Calculated properties

Formula  Symmetry  Case  Method  Result
NbTaTiN3  Imm2  +2.4% shear, axes [010] and [100]  PBEsol  ⟨dNN⟩ 2.134 Å; distance from titanium to the closest atom in its first coordination shell 2.085 Å; longest Ti bond length in the first coordination shell 2.164 Å
Cd2SSe  P-4m2  -  PBEsol  average volume per atom 26.3 A^3/atom